Relaxed structures from a DFT study of atomic H adsorbed on Al/Ni-terminated NiAl(110) precovered with 3.2 PF3 per nm²

They can include metastable forms and reference structures, such as a clean host or a free molecule. Learned potentials proposed many of the starting structures, and made any amorphous part.

A slab (Al32F9HNi32P3), relaxed in rev-vdW-DF2 with the first 32 atoms held:
77
Lattice="9.9787 0 0 -3.3262 9.408 0 0 0 22.5" pbc="T T F"
Ni 0 0 6
Al 2.495 0 6
Ni 4.989 0 6
Al 7.484 0 6
Al -0.832 2.352 6
Ni 1.663 2.352 6
Al 4.158 2.352 6
Ni 6.652 2.352 6
Ni -1.663 4.704 6
Al 0.832 4.704 6
Ni 3.326 4.704 6
Al 5.821 4.704 6
Al -2.495 7.056 6
Ni 0 7.056 6
Al 2.495 7.056 6
Ni 4.989 7.056 6
Al 0.832 1.176 8.037
Ni 3.326 1.176 8.037
Al 5.821 1.176 8.037
Ni 8.316 1.176 8.037
Ni 0 3.528 8.037
Al 2.495 3.528 8.037
Ni 4.989 3.528 8.037
Al 7.484 3.528 8.037
Al -0.832 5.88 8.037
Ni 1.663 5.88 8.037
Al 4.158 5.88 8.037
Ni 6.653 5.88 8.037
Ni -1.663 8.232 8.037
Al 0.832 8.232 8.037
Ni 3.326 8.232 8.037
Al 5.821 8.232 8.037
Ni -0.004 0.008 10.028
Ni 6.64 2.354 10.048
Ni 0.012 7.055 10.028
Al -0.834 9.403 10.01
Ni 1.657 2.34 10.061
Al -0.829 2.381 10.075
Al 4.163 2.36 10.096
Ni -1.655 4.708 10.06
Al 0.814 4.68 10.082
Ni 3.328 4.693 10.057
Al 5.809 4.694 10.087
Al -2.484 7.071 10.053
Al 2.522 7.066 10.073
Ni 4.99 7.071 10.061
Ni 1.659 9.395 10.063
Al 4.143 9.388 10.081
Ni 8.295 1.189 11.943
Ni 1.672 5.871 11.943
Ni 3.26 1.105 11.986
Ni 6.678 5.923 11.955
Ni -1.627 8.296 12.03
Al 0.773 1.178 12.099
Al 5.808 1.175 12.086
Al 2.481 3.515 12.093
Al 7.464 3.545 12.089
Al -0.843 5.925 12.138
Al 4.173 5.88 12.089
Al 0.85 8.182 12.093
Al 5.864 8.244 12.145
Ni -0.017 3.545 12.271
Ni 4.971 3.52 12.28
Ni 3.333 8.238 12.27
H -0.582 9.251 12.981
P -0.052 3.499 14.351
P 4.939 3.496 14.36
P 3.295 8.204 14.35
F 5.467 2.218 15.138
F 0.722 2.351 15.126
F 8.544 3.343 15.116
F 3.556 3.626 15.129
F 3.642 6.864 15.127
F 1.941 8.519 15.115
F 5.731 4.579 15.192
F 0.502 4.718 15.193
F 4.227 9.165 15.191

A slab (Al32F9HNi32P3), relaxed in rev-vdW-DF2 with the first 32 atoms held:
77
Lattice="9.9787 0 0 -3.3262 9.408 0 0 0 22.5" pbc="T T F"
Ni 0 0 6
Al 2.495 0 6
Ni 4.989 0 6
Al 7.484 0 6
Al -0.832 2.352 6
Ni 1.663 2.352 6
Al 4.158 2.352 6
Ni 6.652 2.352 6
Ni -1.663 4.704 6
Al 0.832 4.704 6
Ni 3.326 4.704 6
Al 5.821 4.704 6
Al -2.495 7.056 6
Ni 0 7.056 6
Al 2.495 7.056 6
Ni 4.989 7.056 6
Al 0.832 1.176 8.037
Ni 3.326 1.176 8.037
Al 5.821 1.176 8.037
Ni 8.316 1.176 8.037
Ni 0 3.528 8.037
Al 2.495 3.528 8.037
Ni 4.989 3.528 8.037
Al 7.484 3.528 8.037
Al -0.832 5.88 8.037
Ni 1.663 5.88 8.037
Al 4.158 5.88 8.037
Ni 6.653 5.88 8.037
Ni -1.663 8.232 8.037
Al 0.832 8.232 8.037
Ni 3.326 8.232 8.037
Al 5.821 8.232 8.037
Al 4.156 2.346 10.009
Ni 1.661 2.359 10.028
Ni 8.305 4.705 10.049
Ni 1.677 9.407 10.028
Ni 0.001 0.014 10.062
Al 2.506 0.014 10.052
Al 7.513 0.01 10.073
Ni 6.649 2.338 10.062
Al 9.133 2.331 10.082
Al 0.835 4.732 10.075
Ni 3.322 4.692 10.062
Al 5.828 4.711 10.096
Al 2.478 7.031 10.082
Ni 4.992 7.044 10.056
Al 7.473 7.045 10.087
Ni 0.01 7.059 10.059
Ni -0.018 3.539 11.944
Ni 3.338 8.222 11.943
Ni 3.364 1.238 12.028
Ni 4.926 3.454 11.985
Ni -1.635 8.274 11.954
Al 5.843 1.125 12.095
Al 0.878 1.186 12.144
Al 2.438 3.529 12.1
Al 7.473 3.523 12.087
Al -0.847 5.895 12.089
Al 4.149 5.865 12.094
Al 5.838 8.229 12.09
Al 0.823 8.276 12.137
Ni 8.328 1.179 12.272
Ni 1.65 5.896 12.272
Ni 6.64 5.871 12.281
H 4.407 2.194 12.98
P 8.304 1.147 14.353
P 1.624 5.857 14.353
P 6.621 5.853 14.361
F 6.953 1.449 15.127
F 7.154 4.578 15.141
F 2.4 4.712 15.128
F 0.246 5.705 15.124
F 5.243 5.986 15.138
F 5.344 9.219 15.127
F -0.745 2.118 15.186
F 7.419 6.939 15.184
F 2.182 7.078 15.188

A slab (Al32F9HNi32P3), relaxed in rev-vdW-DF2 with the first 32 atoms held:
77
Lattice="9.9787 0 0 -3.3262 9.408 0 0 0 22.5" pbc="T T F"
Ni 0 0 6
Al 2.495 0 6
Ni 4.989 0 6
Al 7.484 0 6
Al -0.832 2.352 6
Ni 1.663 2.352 6
Al 4.158 2.352 6
Ni 6.652 2.352 6
Ni -1.663 4.704 6
Al 0.832 4.704 6
Ni 3.326 4.704 6
Al 5.821 4.704 6
Al -2.495 7.056 6
Ni 0 7.056 6
Al 2.495 7.056 6
Ni 4.989 7.056 6
Al 0.832 1.176 8.037
Ni 3.326 1.176 8.037
Al 5.821 1.176 8.037
Ni 8.316 1.176 8.037
Ni 0 3.528 8.037
Al 2.495 3.528 8.037
Ni 4.989 3.528 8.037
Al 7.484 3.528 8.037
Al -0.832 5.88 8.037
Ni 1.663 5.88 8.037
Al 4.158 5.88 8.037
Ni 6.653 5.88 8.037
Ni -1.663 8.232 8.037
Al 0.832 8.232 8.037
Ni 3.326 8.232 8.037
Al 5.821 8.232 8.037
Al 2.495 0.005 10.009
Ni 1.645 2.351 10.028
Ni 1.662 9.398 10.028
Ni 0.001 0.015 10.06
Al 7.498 0.024 10.08
Al 4.145 2.339 10.052
Ni 6.65 2.34 10.062
Al 9.119 2.345 10.076
Ni -1.666 4.716 10.055
Al 0.848 4.732 10.081
Ni 3.317 4.701 10.057
Al 5.832 4.72 10.087
Al 2.49 7.031 10.079
Ni 0.003 7.067 10.062
Ni 4.999 7.056 10.051
Al 7.477 7.052 10.095
Ni -0.005 3.551 11.943
Ni 3.349 8.236 11.944
Ni 3.284 1.113 12.026
Ni 4.964 3.497 11.952
Ni -1.598 8.313 11.985
Al 0.799 1.229 12.101
Al 5.764 1.169 12.137
Al 2.505 3.479 12.129
Al 7.469 3.529 12.092
Al -0.835 5.899 12.094
Al 4.159 5.87 12.09
Al 0.887 8.225 12.107
Al 5.834 8.235 12.086
Ni 8.295 1.179 12.276
Ni 1.673 5.861 12.277
Ni 6.66 5.896 12.281
H 2.24 0.167 12.981
P 8.264 1.146 14.356
P 1.646 5.816 14.357
P 6.623 5.854 14.361
F 6.908 1.361 15.149
F 2.358 4.643 15.149
F 7.161 4.578 15.137
F 0.256 5.744 15.121
F 5.241 5.974 15.132
F 5.401 9.244 15.124
F 9.143 2.172 15.178
F 7.411 6.94 15.194
F 2.258 7.018 15.184

A slab (Al32F9HNi32P3), relaxed in rev-vdW-DF2 with the first 32 atoms held:
77
Lattice="9.9787 0 0 -3.3262 9.408 0 0 0 22.5" pbc="T T F"
Ni 0 0 6
Al 2.495 0 6
Ni 4.989 0 6
Al 7.484 0 6
Al -0.832 2.352 6
Ni 1.663 2.352 6
Al 4.158 2.352 6
Ni 6.652 2.352 6
Ni -1.663 4.704 6
Al 0.832 4.704 6
Ni 3.326 4.704 6
Al 5.821 4.704 6
Al -2.495 7.056 6
Ni 0 7.056 6
Al 2.495 7.056 6
Ni 4.989 7.056 6
Al 0.832 1.176 8.037
Ni 3.326 1.176 8.037
Al 5.821 1.176 8.037
Ni 8.316 1.176 8.037
Ni 0 3.528 8.037
Al 2.495 3.528 8.037
Ni 4.989 3.528 8.037
Al 7.484 3.528 8.037
Al -0.832 5.88 8.037
Ni 1.663 5.88 8.037
Al 4.158 5.88 8.037
Ni 6.653 5.88 8.037
Ni -1.663 8.232 8.037
Al 0.832 8.232 8.037
Ni 3.326 8.232 8.037
Al 5.821 8.232 8.037
Al 7.49 0.001 10.009
Ni 6.644 2.346 10.028
Ni 6.658 9.389 10.029
Al 2.516 0.023 10.08
Ni 4.999 0.006 10.063
Ni 1.665 2.341 10.056
Al 4.137 2.338 10.079
Al 9.14 2.334 10.052
Al 0.844 4.719 10.087
Ni 3.324 4.712 10.053
Al 5.84 4.724 10.08
Ni 8.306 4.697 10.063
Al 2.494 7.047 10.095
Al 7.487 7.025 10.076
Ni 0.013 7.056 10.054
Ni 5.004 7.062 10.059
Ni 4.987 3.547 11.944
Ni -1.637 8.233 11.943
Ni 8.272 1.113 12.026
Ni -0.018 3.492 11.952
Ni 3.383 8.318 11.986
Al 0.783 1.167 12.129
Al 5.798 1.224 12.108
Al 2.488 3.522 12.092
Al 7.498 3.469 12.137
Al -0.824 5.865 12.092
Al 4.159 5.892 12.086
Al 0.854 8.231 12.092
Al 5.884 8.216 12.102
Ni 3.308 1.173 12.276
Ni 1.679 5.888 12.279
Ni 6.665 5.857 12.276
H 4.398 9.225 12.983
P 3.266 1.111 14.356
P 1.642 5.832 14.359
P 6.641 5.805 14.356
F 1.928 1.421 15.147
F 2.191 4.557 15.128
F 7.345 4.625 15.147
F 5.25 5.742 15.12
F 0.257 5.933 15.128
F 0.292 9.164 15.105
F 4.221 2.051 15.197
F 2.417 6.921 15.2
F 7.262 7.001 15.185

A slab (Al32F9HNi32P3), relaxed in rev-vdW-DF2 with the first 32 atoms held:
77
Lattice="9.9787 0 0 -3.3262 9.408 0 0 0 22.5" pbc="T T F"
Ni 0 0 6
Al 2.495 0 6
Ni 4.989 0 6
Al 7.484 0 6
Al -0.832 2.352 6
Ni 1.663 2.352 6
Al 4.158 2.352 6
Ni 6.652 2.352 6
Ni -1.663 4.704 6
Al 0.832 4.704 6
Ni 3.326 4.704 6
Al 5.821 4.704 6
Al -2.495 7.056 6
Ni 0 7.056 6
Al 2.495 7.056 6
Ni 4.989 7.056 6
Al 0.832 1.176 8.037
Ni 3.326 1.176 8.037
Al 5.821 1.176 8.037
Ni 8.316 1.176 8.037
Ni 0 3.528 8.037
Al 2.495 3.528 8.037
Ni 4.989 3.528 8.037
Al 7.484 3.528 8.037
Al -0.832 5.88 8.037
Ni 1.663 5.88 8.037
Al 4.158 5.88 8.037
Ni 6.653 5.88 8.037
Ni -1.663 8.232 8.037
Al 0.832 8.232 8.037
Ni 3.326 8.232 8.037
Al 5.821 8.232 8.037
Ni 1.665 2.349 10.015
Al -0.836 2.366 10.039
Al 0.816 4.702 10.04
Ni 4.964 7.073 10.037
Ni 0.014 0.003 10.062
Al 4.169 2.37 10.073
Ni 6.643 2.371 10.053
Ni 3.326 4.691 10.059
Al 5.795 4.697 10.086
Ni 8.272 4.733 10.054
Al -2.496 7.085 10.084
Ni -0.02 7.058 10.052
Al 2.498 7.068 10.074
Al -0.844 9.394 10.075
Ni 1.675 9.399 10.055
Al 4.15 9.403 10.074
Ni 3.325 1.186 11.941
Ni 8.339 1.206 11.957
Ni -0.011 3.53 11.984
Ni 1.648 5.855 11.955
Ni 6.656 5.888 11.995
Al 0.822 1.223 12.139
Al 5.829 1.177 12.081
Al 2.44 3.523 12.132
Al -0.816 5.847 12.145
Al 4.16 5.873 12.082
Al 0.823 8.228 12.081
Al 5.814 8.235 12.082
Ni 4.964 3.489 12.244
Al 7.511 3.527 12.153
Ni 3.306 8.246 12.226
Ni -1.635 8.268 12.242
H 5.791 6.497 13.159
P 4.917 3.437 14.332
P -1.674 8.244 14.33
P 3.272 8.192 14.309
F 2.335 0.01 15.14
F 5.258 2.077 15.077
F 3.566 3.739 15.107
F 3.826 6.92 15.082
F -1.022 7.04 15.128
F 1.887 8.285 15.078
F 6.919 8.254 15.105
F 5.855 4.373 15.195
F 4.041 9.284 15.152
